When orthorhombic CoZnSn (Cmcm) is calculated with DFT-r2SCAN, the magnetic moment is 0.0 μ_B/atom.
We ran r2SCAN+rVV10 on monoclinic Ta$_{2}$Sb$_{5}$S$_{12}$ (C2/m) (remark: metallic, and in good metals electrons carry most of the heat) and found that its K/G is 2.48, its v$_{l}$ is 3.00 km/s, its sound velocity v$_{T}$ (shear mode) is 1.54 km/s, its average sound velocity is 1.72 km/s, its Debye temperature θ$_{D}$ is 179 K and its minimum phonon thermal conductivity is 0.41 W/m·K.
We ran DFT-r2SCAN on orthorhombic MnZn$_{5}$ (Amm2) and found that its mean Mn Bader volume is 13.0 Å^3 and its mean Zn Bader volume is 14.3 Å^3.
We ran DFT-r2SCAN on tetragonal BaPt$_{2}$Ga$_{2}$ (P4/nmm) and found that its minimum platinum–gallium bond distance d$_{min}$ is 2.57 Å and its minimum barium–platinum bond distance d$_{min}$ is 3.41 Å.